DFT results

Ti₂MoTe₆ (#12)
functional: HSE06
calculated band gap: 0.0 eV

CaInSeS (#160)
functional: HSE06
calculated band gap: 0.0 eV

K₂SnSe₃ (#2), under biaxial strain of -0.5% in the (001) plane
functional: LDA
calculated band gap: 1.5 eV

SrCaMgPAs (#36)
functional: HSE06
calculated band gap: 1.9 eV

Sr₂MgBN₃ (#123)
functional: HSE06
calculated band gap: 1.3 eV

Li₂InGaO₄ (#82), pressurized to 6 GPa
functional: B3PW91
calculated band gap: 4.3 eV

HfPtSi (#216), pressurized to 7.5 GPa
functional: RS-DDH
calculated band gap: 1.7 eV

GaB₃Sb₂As₂ (#8), +2% [010] uniaxial strain, lateral dimensions fixed
functional: LAK
calculated band gap: 0.3 eV